Calculated properties

Bi5SbTe8Se, 2D sheet; hybrid DFT (HSE06) (remark: doubtful: it includes the strain energy of another functional's geometry); energy of mixing from Bi5SbTe9 and Bi5SbSe9 as such sheets: 5.577 meV/atom
Bi5SbTe3Se6, 2D sheet; r²SCAN+D4; energy of mixing from Bi5SbTe9 and Bi5SbSe9 as such sheets: 22.73 meV/atom